Simulation summary

We ran PBEsol on a neutral vacant barium site (Va_Ba) in cubic BaOsO3 (35-atom cell, chemical potentials of the pure elements) (remark: doubtful) and found that its formation enthalpy is 4.36 eV.

When a neutral In-on-Bi antisite in InAuCuBi [P3m1] (36-atom cell, from the pure elements) is calculated with PET-OMat-S (machine-learned potential), the formation enthalpy is -0.34 eV.

When neutral cobalt on the iron site (Co_Fe) in NbFeCo4 [F-43m] (24-atom cell, chemical potentials of the pure elements) is calculated with MACE-MPA-0 (machine-learned potential), the formation enthalpy is 0.30 eV.

We ran PBEsol on a neutral vacant sulfur site (Va_S) in orthorhombic iron disulphide (24-atom supercell, Fe-rich conditions) and found that its formation enthalpy is 2.38 eV.

When a neutral O interstitial in CuZn15 [P-6m2] (48-atom cell, Zn-rich) is calculated with r2SCAN, the formation enthalpy is -1.58 eV.

When neutral cobalt on the silicon site (Co_Si) in ThCr2Si2-type LaCo2Si2 (25-atom cell, chemical potentials of the pure elements) is calculated with PBEsol, the formation enthalpy is 2.33 eV.

We ran r2SCAN on a neutral vacant aluminum site (Va_Al) (next to 10 Al and 2 Au) in AuAl7 [Fm-3m] (64-atom supercell, Au-rich conditions) (remark: doubtful) and found that its formation enthalpy is 0.50 eV.

When a neutral vacant gallium site (Va_Ga) (next to 3 Ru and 6 Sc) in ScRuGa [P-62m] (27-atom cell, chemical potentials of the pure elements) is calculated with HSE06 (remark: doubtful: it includes the strain energy of another functional's geometry), the formation enthalpy is 2.13 eV.

When a neutral vacant hafnium site (Va_Hf) (site 6 of 6) in Hf6Ta2C5N3 [Pm] (32-atom cell, chemical potentials of the pure elements) is calculated with PBEsol, the formation enthalpy is 6.64 eV.

When a neutral Ge vacancy (next to 5 Ge, 1 Hf, 1 Ti and 3 W) in HfTiWGe6 [P2] (36-atom cell, from the pure elements) is calculated with r2SCAN, the formation enthalpy is 1.23 eV.

We ran r2SCAN on a neutral vacant selenium site (Va_Se) in Y8NSe3S3 [R-3m] (30-atom cell, chemical potentials of the pure elements) and found that its formation enthalpy is 4.28 eV.

When a neutral vacant nitrogen site (Va_N) in Zn4P6N12Se [I-43m] (46-atom cell, chemical potentials of the pure elements) is calculated with SevenNet-0 (machine-learned potential), the formation enthalpy is 3.13 eV.

When a neutral vacant selenium site (Va_Se) in a sheet of VSe2H (48-atom cell, chemical potentials of the pure elements) is calculated with LDA (remark: doubtful: it includes the strain energy of another functional's geometry), the formation enthalpy is 2.14 eV.

When a neutral vacant selenium site (Va_Se) in CsLiSeO4 [F-43m] (56-atom cell, chemical potentials of the pure elements) is calculated with r2SCAN (remark: doubtful: the cell's symmetry or starting geometry may have kept it from a lower structure), the formation enthalpy is 11.17 eV.

When a neutral vacant lead site (Va_Pb) (site 1 of 2) in PtNiPb2O6 [R3] (40-atom cell, chemical potentials of the pure elements) is calculated with HSE06 (remark: not the ground state; doubtful: it includes the strain energy of another functional's geometry), the formation enthalpy is 4.07 eV.

We ran LDA on a neutral Sn-on-Zr antisite in SnZrCl6 [R-3] (32-atom cell, from the pure elements) (remark: doubtful: it includes the strain energy of another functional's geometry) and found that its formation enthalpy is 4.53 eV.